Calculated properties

hexagonal 4H-SiC(0001) with one OH per top-layer Si, ordered monolayer of the aminosilane C15H36N2Si (O-H* + R-SiMe2(NMe2) → O-SiMe2R* + HNMe2, R = 11-aminoundecyl), coverage 2.44 molecules nm⁻², 1 per surface cell by BEEF-vdW on rev-vdW-DF2 geometries (remark: not checked against measurements; on the hexagonally stacked one of this polytype's two terraces) → energy change per molecule on reaction of the gas with the uncoated surface (negative if energy is released) -0.47 eV
amorphous indium-zinc oxide (1:3 In:Zn), Zn atom (bonded to 3 O at 1.88 to 1.92 Å), quenched structure 6, no defects by r2SCAN meta-GGA (remark: such values missed their lab check; a learned potential made the glass) → ⁶⁷Zn quadrupolar coupling constant C_Q 55.0 MHz, asymmetry ηQ of the quadrupole coupling tensor 0.25
zinc-blende GaP in F-43m, interstitial Zn, in the lowest form on its migration path by r2SCAN meta-GGA (remark: a rival form or path lies close; not checked against measurements) → Ω_rel at q = 0 16.6 Å3
rutile GeO2 (P42/mnm) doped with Sb on 4.17% of the Ge sites (1.5×10²¹ cm⁻³), neutral dopants in a periodic supercell, undoped r2SCAN lattice parameters, without SOC by r2SCAN meta-GGA (remark: not checked against measurements) → scattering potential of the dopant for conduction electrons (product of cell volume and r.m.s. matrix element, wave vector change 0.73 Å⁻¹, 1.54 eV from the band edge) 87 eV Å³
gaseous Ti(NH2)2F2 by ωB97X-D3(BJ) → μ_tot 3.05 D
bare β-Si3N4(0001), surface Si atom (bonded to 4 N; 0.6 Å below the adsorbate-free surface's top heavy atom) beside reacted NF3 (split into N (on N) and 3 × F (on Si)), coverage 0.67 per nm² by r2SCAN+rVV10 (remark: the surface is metastable, as it has a lower form; other products may be lower) → shortest Si-N bond distance 1.69 Å, maximum bond distance r_max(Si–N) 1.90 Å
amorphous InGaZnO4 of low density (5.24 g/cm³), O atom (bonded to 1 In, 1 Ga and 1 Zn; 2.32 Å from the defect) at an O vacancy with one H 2.1 Å away (charge -1; as H on metal; the missing O was bonded to 2 Ga and 1 Zn; the metals nearest to the vacant site are Ga at 1.4 Å, Ga at 1.4 Å, Zn at 1.9 Å, Ga at 3.8 Å and In at 3.8 Å) by LAK on r2SCAN geometries (remark: such values missed their lab check; a learned potential made the glass; metals trap two of the electrons, and in HSE06 such forms are almost never as stable as charge +1) → ¹⁷O C_Q -6.59 MHz
clean bixbyite-type In2O3(111), etch step CF3I(g) → CF3 (on 1 O) + I (on 3 In) (CF3I breaking its C-I bond), cell area 1.78 nm² by rev-vdW-DF2//r2SCAN+rVV10 (remark: not checked against measurements) → activation energy Ea with respect to the adsorbed reactant state 1.26 eV, barrier height relative to the separated reactants 0.53 eV, Ea,rev 3.75 eV, overall Ea (max. rise from any state to a later state) 1.26 eV
aqueous cleavage of the Si-O bond of Si(OH)3-OC(O)CH3 (a cluster model of deposited SiO2) by water (helped by H3PO4), 3 additional explicit H₂O, etchant at 1 mol L⁻¹, associative reaction path by ωB97M-V/SMD//B3LYP-D4 (remark: this method missed its lab check; no saddle was found, so a constrained structure stands in for it) → electronic energy of TS1 (Si–O bond formation) relative to the isolated reactants -35.9 kJ mol⁻¹
O vacancy near the interface of a-SiO2 on ML MoS2, 4.5 Å into the amorphous SiO2 from interface 1, total charge 0, reaction: Si-Si + H2O → Si-OH + H-Si by HISS (remark: one path at one site in one model; may include a change elsewhere in the stack; the reactants have a lower arrangement; not checked against measurements) → ΔEIS vs. neutral site + H2O(g) -0.33 eV
corundum (aluminium oxide), Si_Al–Ge_Al complex, charge state +1, total spin 1/2, approximate point group C1 by PBEsol on HSE06 geometries (remark: this charge is never the stable one) → total aluminum spin population 0.03 electrons, total germanium spin population 0.37 electrons, total oxygen spin population 0.60 electrons, total silicon spin population 0.00 electrons
zinc blende SiGe, Co_Si, an ordered alloy, charge -2, spin 3/2, about Td symmetry, nucleus: Si with 4 Ge at 2.40 to 2.41 Å, 5.53 Å from the atom with the most spin, mean of 6 alike by PBEsol on HSE06 geometries → atomic spin population (Voronoi partitioning) 0.002 electrons
aluminium nitride (AlN), Ta_Al, net spin moment: 0 μB for charge +2, 1 μB for charge +1 by r2SCAN + one-dimensional multiphonon theory with HSE06 coupling (remark: from an extrapolated curve; other routes probably dominate; such values missed their lab check badly, and real capture can be far faster) → σn (direct multiphonon, 300 K, q = +2) 1e-19 cm²
Ruddlesden-Popper Sr5Ti4O13 with 1 Sr replaced by Pb per 2 formula units, stress-free, space group P1, the ideal Ruddlesden-Popper cell's axes a ≤ b, single domain at 0 K and fixed strain by DFT-LDA (remark: the same calculation in r2SCAN+rVV10 missed its lab check; functionals disagree over twofold along one direction; the cell is polar, so this may be a frozen ferroelectric's response) → average total (electronic + ionic) dielectric constant 193, static εr (E ∥ a) 293, zero-frequency dielectric constant for E ∥ b 222, static dielectric constant along c 64.2
S-decorated O vacancy near the interface of amorphous SiO2 on amorphous InGaZnO4, in the amorphous SiO2, 0.3 Å away from interface 1 by HSE06 hybrid DFT (remark: one site in one model; its depth differs with its charge; this method missed its lab check) → isotropic part of the 33S hyperfine tensor at the atom with the largest spin, charge state +3 20.5 MHz
W5Si3 in I4/mcm, added W atom, having taken the site of one Si, which it pushed off by r2SCAN + defect scattering theory (remark: not checked against measurements; less reliable, as a host atom has left its site; spin-orbit coupling would change it) → isotropic average of the dilute-limit defect resistivity per at.% 125 μΩ cm per at.%, dilute-limit defect resistivity per at.% for current along a 120 μΩ cm per at.%, dilute-limit defect resistivity per at.% for current along c 135 μΩ cm per at.%
bare (010) surface of NiSi (space group Pnma, b < a and b < c), C atom (in CH3; bonded to 3 H, and to Si of the surface) of reacted Pt(MeCp)Me3 (split into C2H6Pt (on Ni and Si), C6H7 (on Ni and Si) and CH3 (on Si)), θ = 0.89 nm⁻² by PBEsol ΔSCF on r2SCAN+rVV10 geometries (remark: its lab check passed, but had no case like this; the thin slab distorts; the surface is metastable, as it has a lower form; other products may be lower) → binding energy of the C 1s photoemission line (zero at the Fermi level, calibrated using one measured line) 283.66 eV
Zr-doped zinc-blende Zn0.67Mg0.33O (2.08% of cation sites) with 2.08% compensating cation vacancies, fully relaxed Zn30Mg16ZrO48 supercell, one special quasi-random structure by r2SCAN+rVV10 (remark: not checked against measurements) → lattice parameter a 4.555 Å
Nb(CH3)* dissociation to Nb* + CH3* on the Si-terminated (10-12) surface of NbSi2 with a precoverage of 9.8 Si per nm², supercell area of 1.53 nm² by rev-vdW-DF2 (remark: the surface itself rearranges) → transition-state Nb–C bond length for the bond being broken 3.11 Å, abs(ν_imag) at the TS, rigid slab 90 cm⁻¹, q_ads(TS), net Bader charge 0.16 e, ZPVE correction to the forward barrier height 0.06 eV
hydroxylated hexagonal La2O3(0001), with 10.0 OH per nm², reaction O-H* + WF6 → O-WF5* + HF (first ligand exchange), 1.20 nm² cell by RPBE//r2SCAN+rVV10 (remark: not checked against measurements; other bonds change too) → energy change on going from the separated reactants to the separated products -1.04 eV, energy of reaction from isolated reactants to adsorbed products, before any product desorbs -1.25 eV, ΔE_des of the gaseous product 0.21 eV
HfO2/SiO2 on Si0.75Ge0.25(001) strained to Si, O atom (bonded to 2 Si at 1.62 Å with an angle of 148°; 3.3 Å from the defect's centre; 2.5 Å into the amorphous SiO2 from the Si0.75Ge0.25/SiO2 interface at the channel's upper face) at a Si dangling bond (backed by one Ge, one O and one Si) with added NH2 (charge 0; 0.3 Å into the amorphous SiO2 from the Si0.75Ge0.25/SiO2 interface at the channel's upper face) in a stack by PBEsol ΔSCF on HSE06 geometries (remark: atoms' shifts narrowly missed their lab check; one small model of the interface; the alloy is an ordered stand-in) → shift in the oxygen 1s binding energy from its average in the interior of the amorphous SiO2 on the channel's upper face in the structure without the defect 0.11 eV, initial-state part of the O 1s shift relative to the mean line inside the amorphous SiO2 on the channel's upper face without the defect 0.14 eV, relaxation (final-state) component of the O 1s BE shift with respect to the mean line in the undefected amorphous SiO2 on the channel's upper face -0.03 eV
Ru(0001), with a quarter layer of O in hcp hollows (2×2), surface Ru atom (bonded to 9 Ru, and to O of the adsorbate; 1.2 Å below the adsorbate-free surface's top heavy atom) beside intact adsorbed (3-aminopropyl)triethoxysilane, coverage 0.57 per nm² by r2SCAN ΔSCF on r2SCAN+rVV10 geometries (remark: its lab check passed, but had no case like this) → binding energy of the Ru 3d5/2 photoemission line (zero at the Fermi level, calibrated using one measured line) 279.59 eV, ΔEB(Ru 3d5/2) relative to the substrate line -0.41 eV, initial-state contribution to the Ru 3d5/2 core-level shift relative to the substrate peak -0.34 eV, screening component of the substrate-referenced ruthenium 3d5/2 binding-energy shift -0.07 eV
CoSi in P213, B20 structure, in shear on (001) along [110], other stresses relaxed by r2SCAN meta-GGA → true stress in shear at 21% strain 22.6 GPa, true stress in shear at 24.5% strain 23.4 GPa
hafnium zirconate (HfZrO4) in Pc, monoclinic, H_i–Al_Hf complex, polar orthorhombic phase, Hf and Zr in alternate (001) planes, charge -1, spin 1/2, about C1 symmetry, nucleus: Al with 6 O at 1.88 to 2.04 Å, part of the defect, 3.96 Å from the atom with the most spin by r2SCAN on HSE06 geometries (remark: this charge is never the stable one; the isotropic part lacks core polarization) → isotropic hyperfine parameter a for ²⁷Al 0.24 MHz, ²⁷Al dipolar hyperfine coupling b (A∥ = a_iso + 2b) 0.16 MHz
elemental silicon (Si), Si_i–Sb_Si complex, M_tot = 0 μ_B at q = +3, M_tot = 1 μ_B at q = +2, metastable state at q = +2 by DD-r2SCAN (remark: the pair isn't bound at some charges; the carrier changes its orbital on the way; such barriers missed their lab check, and real ones can be far lower) → Eb (Marcus), electron capture, q = +3 0.34 eV, hole capture barrier Eb (classical, CCD, initial charge state q = +2) 0.02 eV, Eb (Marcus), hole capture, q = +2 0.01 eV
CH3O(ads) → CH3(ads) + O(ads) on Al-terminated Ni2Al3(10-11) by optB88-vdW//rev-vdW-DF2 (remark: the same calculation in rev-vdW-DF2 missed its lab check) → transition-state energy relative to the adsorbed reactant 1.56 eV
m-HfO2, substitutional technetium on the hafnium site, charge -2, spin 1/2, about C1 symmetry, nucleus: Hf with 7 O at 2.03 to 2.27 Å, 3.13 Å from the atom with the most spin by DD-PBE0 on HSE06 geometries → atomic spin population (Voronoi partitioning) 0.000 electrons
a-InGaZnO (In:Ga:Zn = 1:2:1), O atom (bonded to 1 In and 2 Ga at 1.86 to 2.18 Å), quenched structure 5, no defects by r2SCAN meta-GGA (remark: such values missed their lab check; a learned potential made the glass) → ¹⁷O C_Q 5.55 MHz, asymmetry ηQ of the quadrupole coupling tensor 0.25
amorphous In-Ga oxide (In:Ga = 3:1), In atom (bonded to 4 O at 2.03 to 2.09 Å), defect-free, quenched sample 8 by r2SCAN meta-GGA (remark: such values missed their lab check, which had only other elements; a learned potential made the glass) → nuclear quadrupole interaction constant C_Q(¹¹⁵In) 222 MHz, asymmetry ηQ of the quadrupole coupling tensor 0.60
ZrF3-OSi(OH)3 cluster (model of a silicate of Zr) at the second transition state of aqueous Zr-O cleavage by HF, 3 further explicit waters, etchant at 1 mol/L, a path on which the metal first binds the new group; at this point: H transfer by ωB97M-V/SMD//B3LYP-D4 → Wiberg bond order between the central Zr and the leaving O 0.39, IAO atomic charge at the Zr centre 1.91 e, charge of the departing O atom in the intrinsic atomic orbital basis -0.93 e
the aqueous cleavage of the Si-O bond of Si(C(CH3)3)(OH)2-OSiH3 (a cluster model of a low-k film or a silane's monolayer) by acid hydrolysis with H3O⁺, 3 further explicit waters, etchant at 1 mol/L, associative path by ωB97M-V/SMD//B3LYP-D4 (remark: this method missed its lab check; probably too high, as the hydronium must stay beside the bond) → E_elec(RC) rel. to isolated reactants -41.2 kJ mol⁻¹, electronic energy of TS1 (Si–O bond formation and 2 H transfers) relative to the separated reactants 27.8 kJ mol⁻¹, electronic energy ΔE of the addition intermediate referenced to the free reactants 23.5 kJ mol⁻¹, electronic energy of TS2 (Si-O bond cleavage) relative to the separated reactants 24.5 kJ mol⁻¹, electronic energy ΔE of the product complex referenced to the free reactants -21.6 kJ mol⁻¹
F on O's site in amorphous In-Ga-Zn oxide (In:Ga:Zn = 1:1:4), at an O site originally bonded to Ga at 1.82 Å, Zn at 1.90 Å, Zn at 1.94 Å by HSE06 hybrid DFT (remark: a learned potential made the glass; not checked against measurements; one site in one model) → Fermi level, counted upwards from the conduction band minimum, at which the ion takes two electrons and parts into a neutral O vacancy and a distant ion (charge +1) 0.56 eV